First-principles data

We ran r2SCAN+rVV10 on monoclinic (P21/c) ZrO2 with Y on 12.5% of the cation sites, Si on 6.25% of the cation sites and compensating vacancies on 3.12% of the O sites (stress-free, one quasi-random Zr26Y4Si2O62 cell) (remark: the monoclinic phase is strongly distorted) and found that its mean Born charge of yttrium is 3.91 e, its mean Born charge of zirconium is 5.18 e, its mean Born charge of silicon is 3.93 e and its mean Born charge of oxygen is -2.55 e.